Task: estimate the r²SCAN+rVV10 result for a C dangling bond (three Si back bonds) near the interface of SiO2 with the polar faces of 4H-SiC (0.8 Å into the 4H-SiC from interface 2, the C face, (000-1), of 4H-SiC against SiO2, total charge 0, reaction: C-H + HCl → C-Cl + H2) (remark: one path at one site in one model; an end point may not be fully relaxed; the products have a lower arrangement; not checked against measurements).
Answer: E_FS relative to isolated neutral passivated site + HCl(g) 4.58 eV

Task: estimate the RPBE result for diffusion of the pair of substitutional Ti and a vacancy on Si sites along the (112)[1-10] symmetric tilt grain boundary in C11b MoSi2 (remark: not checked against measurements).
Answer: migration energy along [1-10] 2.37 eV, migration energy along [11-1] 3.89 eV, lowest activation energy for migration along the boundary minus that in the bulk 1.32 eV and migration barrier in the easiest direction minus the bulk's, plus the segregation energy -0.69 eV

Task: estimate the r2SCAN result for interstitial Ti in 4H-SiC [P63mc] (4H polytype, charge +2, 2 unpaired electrons).
Answer: Ti self-force constant along the softest principal axis 25.7 eV/Å², on-site force constant of Ti along the intermediate principal axis 29.9 eV/Å² and on-site IFC of Ti (stiffest axis) 29.9 eV/Å²

Q: What does r²SCAN ΔSCF on r²SCAN+rVV10 geometries give for a C atom (in C11H19O2; bonded to O and 2 C; one of 2 alike) of reacted 2,2,6,6-tetramethyl-3,5-heptanedione (enol) (split into C11H19O2 (on Zr) and H (on O)) on hydroxylated monoclinic ZrO2(-111), with 4.5 bridging OH per nm² (coverage 0.56 per nm²) (remark: not checked against measurements; other products may be lower)?
A: The initial-state part of the C 1s shift (relative to C bonded to O and 2 C in gaseous Hthd, a mean over 2 such atoms) is 0.50 eV.

Q: What does HSE06 on r²SCAN geometries give for Si3Ge (P-4m2) with Se on 6.25% of the Ge sites (7.5×10²⁰ cm⁻³) (ordered alloy, periodic array of neutral dopants, at the undoped r2SCAN lattice, no spin-orbit coupling) (remark: not checked against measurements; its carriers are neither clearly free nor bound)?
A: The valence-band shift ΔE_v relative to the undoped crystal, aligned at the host cores is -0.096 eV, the retained spectral weight at the valence band maximum (VBM) is 97 % and the atom-projected weight of Se at the valence band edge E_V is 1.9 %.

Task: estimate the RPBE//r²SCAN+rVV10 result for the reaction 1/2 H2(g) → H(surface) on H-terminated Si(111) (one H per top Si atom) with 10.4 H per nm² additionally adsorbed (surface unit cell of 1.15 nm²) (remark: r2SCAN+rVV10 missed its lab check on metals; a rebuilt layer, which a real surface needn't reach).
Answer: mean differential reaction energy over the coverage step from 6.9 per nm² to this coverage -0.10 eV

Q: What does RPBE//rev-vdW-DF2 give for decomposition of adsorbed SiCl3OCH(CH3)2 to adsorbed CH3CH(CH3)O and adsorbed SiCl3 on Si/Ti-terminated Ti5Si3(0001) (remark: the program warned about an electronic state; only an estimate, as no saddle converged)?
A: The barrier height from the adsorbed reactant to the transition state is 0.86 eV and the TS energy vs. gas-phase reactant is 0.07 eV.

Q: What does PBEsol ΔSCF on r²SCAN+rVV10 geometries give for a Cl atom (bonded to Zr, and to 3 W of the surface) of intact adsorbed ZrCl4 on bare W(110) (coverage 0.88 per nm²) (remark: not checked against measurements; partly dissociated, with a bond stretched by over 18%)?
A: The BE(Cl 2p3/2) + Φ(adsorbate-free surface) − BE(Cl 2p3/2, Cl bonded to Zr in ZrCl4 gas) is -1.38 eV.

Task: estimate the HSE06 on r²SCAN geometries result for a Zn atom (bonded to 4 O at 1.93 to 2.08 Å) in a-In-Zn-O (cation ratio In:Zn = 1:1) (undefected host, quenched structure no. 7) (remark: such values missed their lab check; a learned potential made the glass).
Answer: C_Q (e²qQ/h) of ⁶⁷Zn 22.0 MHz

Q: What does r²SCAN+rVV10 give for the reaction Zn-O + HCl → Zn-Cl + H-O of one molecule with one Zn-O bond in amorphous Zn2SiO4 (at one 3.36 Å bond picked for a low transition state, with the attacked Zn bonded to 3 O, and the leaving O to 1 Si and 2 Zn at angles of 64°, 113° and 139° to the bond, in the product) (remark: a learned potential made the glass; other bonds change too; the molecule falls apart with no barrier; the attacked bond doesn't fully break)?
A: The distance of the departing oxygen atom from the attacked zinc atom is 3.15 angstrom, the Zn–Cl distance (attacked atom to the molecule's Cl) is 2.31 angstrom, the internuclear distance r from the transferred H to the Cl of the attacking molecule is 2.65 angstrom and the O(leaving)–H(transferred) distance is 1.04 angstrom.

Task: estimate the r2SCAN result for an O atom (bonded to 1 In and 2 Zn; 2.97 Å from the defect) at interstitial H (charge -1; as H on metal; nearest metals Zn at 1.6 Å, Zn at 1.7 Å, Zn at 2.8 Å, Zn at 3.1 Å and Zn at 3.2 Å) in a-In-Zn-O (cation ratio In:Zn = 1:3) (remark: such values missed their lab check; a learned potential made the glass; usually not the lowest form at this charge; includes a lasting rearrangement of the glass).
Answer: electric quadrupole coupling constant C_Q of the O-17 nucleus 4.06 MHz and asymmetry η_Q of the quadrupole coupling tensor 0.77

Task: estimate the r²SCAN with HSE06 band edges result for Zn on Ti's site in rhombohedral BaTiO3 [R3m] (in the growth that favours it most, with chemical potentials relative to the elements of -2.18 eV for Zn and -8.9 eV for Ti) (remark: not checked against measurements).
Answer: charge-state 0 formation energy (E_F at the VB maximum) 2.46 eV, charge-state -2 formation energy (E_F at the VB maximum) 3.86 eV and formation energy (E_F = E_g/2) -0.10 eV

Q: What does TASK give for a vacant O site near the interface of orthorhombic-phase Hf0.5Zr0.5O2(100) on amorphous Al2O3 (distance from interface 1 into o-Hf0.5Zr0.5O2: 2.1 Å, site bonded to 2 hafnium and 1 zirconium atoms) (remark: one site in one model; shallow levels aren't counted)?
A: The stable charge state with the Fermi level at the VBM of orthorhombic Hf0.5Zr0.5O2 is 2 e and the lowest-formation-energy charge state at the CBM of orthorhombic Hf0.5Zr0.5O2 is -2 e.

Q: What does RPBE give for a single Pd adatom at a type-A step edge (square microfacet) of Re(0001) (remark: the same calculation in r2SCAN+rVV10 missed its lab check on metal adatoms)?
A: The adatom adsorption energy at the lower step edge, referenced to the isolated atom (negative if bound) is -4.260 eV.

Task: estimate the r²SCAN ΔSCF result for the metal atom (of those within 4 Å) whose 1s level changes most at interstitial H (charge +1) in amorphous In-Ga-Zn oxide (In:Ga:Zn = 1:4:1) (remark: not checked against measurements; a learned potential made the glass; without the cell's charged background, about 0.2 eV higher per unit of positive charge; some sites include a lasting rearrangement of the glass).
Answer: ΔE_B(Ga 2p) relative to the Ga average in the defect-free film (mean of 24 sites where the atom is Ga) 0.27 eV, lowest Ga 2p binding energy shift among 24 Ga sites with respect to the Ga average in the defect-free film -0.27 eV, highest Ga 2p core-level shift among 24 Ga sites, relative to the mean Ga 2p binding energy of the defect-free film 0.63 eV, mean Ga 2p core-level binding-energy shift over the 15 sites bonded to 4 O (relative to the Ga mean in the defect-free film) 0.32 eV, mean Ga 2p core-level binding-energy shift over the 9 sites bonded to 5 O (relative to the Ga mean in the defect-free film) 0.18 eV and ΔE_B(Zn 2p) relative to the Zn average in the defect-free film (mean of 5 sites where the atom is Zn) 0.38 eV

Task: estimate the HSE06 on r²SCAN geometries result for an O atom (bonded to 3 Ga; 3.33 Å from the defect) at interstitial H (charge +1; as a hydroxyl; nearest metals Zn at 2.3 Å, Ga at 2.4 Å, Zn at 2.8 Å, Ga at 3.0 Å and Ga at 3.1 Å) in a-Ga-Zn-O (cation ratio Ga:Zn = 2:1) (remark: such values missed their lab check; a learned potential made the glass).
Answer: electric quadrupole coupling constant C_Q of the O-17 nucleus 5.87 MHz

Q: What does harmonic transition-state theory on rev-vdW-DF2 give for the reaction Ti(CH3)2Cp2* → Ti(CH3)Cp2* + CH3* on Si-terminated C54-TiSi2(111) precovered with 5.5 I per nm² (1.82 nm² cell) (remark: this method missed its lab check on clean surfaces' barriers; the surface itself rearranges; no saddle, and the path may rise further; may be too fast, as any rise to the separated fragments isn't counted)?
A: The log10 k_f(200 °C) in s⁻¹ is 9.9, the log10 k_f(300 °C) in s⁻¹ is 10.2 and the log10 k_f(400 °C) in s⁻¹ is 10.4.

Q: What does r²SCAN+rVV10//rev-vdW-DF2 give for *N2H4 + *I → *NH2NH + *HI on the mixed Hf/N-terminated HfN(100) surface (remark: the same calculation in rev-vdW-DF2 missed its lab check; freeing the products takes more than this barrier; a lower minimum lies just before the saddle; probably too high; no saddle, and the path may rise further; a reactant or product has no intact minimum)?
A: The activation energy along the proposed path, from separately adsorbed reactants is 1.82 eV.

Q: What does r2SCAN give for the recoil ejection of GeCl from the surface of dimerized Si0.5Ge0.5(100) (2×1) with one Cl adsorbed on every dimer atom (center-of-mass impulse on GeCl along the outward normal, with its Ge atom 2.09 Å below the highest atom and 3 Ge-Si bonds to the substrate, cell area 1.22 nm², T = 0 K) (remark: on a coarse k-mesh that may miss the band edges)?
A: The computed slab band gap before the recoil is 1.51 eV.

Q: What does r2SCAN give for W on Hf's site next to interstitial H in monoclinic HfO2 [P21/c] (charge 0, C1 symmetry, local vibrational mode: the highest of 3, mainly a stretch of W-H)?
A: The anharmonic fundamental frequency in the independent-mode approximation is 2098 cm-1, the first-overtone band position including anharmonicity is 4140 cm-1, the anharmonic fundamental ν_01 after H → D isotopic substitution is 1501 cm-1, the hydrogen-to-deuterium ratio of anharmonic vibrational wavenumbers is 1.398 and the relative frequency shift due to anharmonicity Δν_anh/ν_harm is -2.7 %.

Q: What does r2SCAN give for an O atom (bonded to 2 In and 1 Ga; 3.05 Å from the defect) at interstitial H (charge -1; as a hydroxyl; nearest metals Ga at 2.5 Å, Ga at 2.6 Å, In at 2.9 Å, In at 3.1 Å and Ga at 3.3 Å) in a-In-Ga-O (cation ratio In:Ga = 1:2) (remark: not checked against measurements; a learned potential made the glass; it may ionize in a larger cell; metals trap two of the electrons, and in HSE06 such forms are almost never as stable as charge +1; without the cell's charged background, about 0.2 eV higher per unit of positive charge; with the core hole its sign may differ)?
A: The initial-state oxygen 1s core-electron binding energy minus its mean value in the film without defects is -0.34 eV and the initial-state chemical shift of the O 1s XPS binding energy from the same atom's defect-free value is 0.13 eV.

Task: estimate the HSE06-D3(BJ)//r²SCAN+rVV10 with a ωB97M-V cluster correction result for the reaction O-VCl3* + NH3 → O-VCl2(NH2)* + HCl (co-reactant's ligand exchange; following O-H* + VCl4 → O-VCl3* + HCl; the grafted V is bonded to one O and one OH of the surface) on α-cristobalite SiO2(101) surface with a single-silanol density of 4.9 nm⁻² (surface cell area 1.63 nm²) (remark: r2SCAN+rVV10 missed its lab check on barriers; a lower path may exist).
Answer: energy barrier measured from the adsorbed state 1.85 eV, transition-state energy relative to the separated reactants 0.53 eV, reverse activation barrier measured from the adsorbed final state 0.26 eV and energetic span δE, max(E_j − E_i) with state j after state i, desorption included 1.85 eV

Q: What does r²SCAN+rVV10 give for the reaction Br(g) → Br(surface) on Br-covered Al(100) at a coverage of 3.1 Br atoms/nm², starting from the clean surface (surface unit cell of 1.27 nm²) (remark: this method missed its lab check; a rebuilt layer, which a real surface needn't reach)?
A: The ΔE_r averaged over coverage from 0 to this value is -3.21 eV.

Q: What does LC-ωPBE-D3(BJ)/SMD//B3LYP-D4 give for the wet-etch step in which H3PO4 in water breaks the Cd-Te bond of the CdTe cluster model Cd(OH)(H2O)2-TeH (1 M etchant, 3 more waters treated explicitly, bond from the metal to the incoming group forms first) (remark: this method missed its lab check; the metal has fewer neighbors than in many solids, so may react far more easily than its film; the metal may hold too few waters; ωB97M-V's barriers on metals are below measured ones)?
A: The maximum Gibbs energy rise from the reactants or any minimum to a later transition state at 25 °C is 56.1 kJ mol⁻¹ and the log10 of the per-bond transition state theory rate in s⁻¹ at 25 °C in 1 M etchant is 3.0.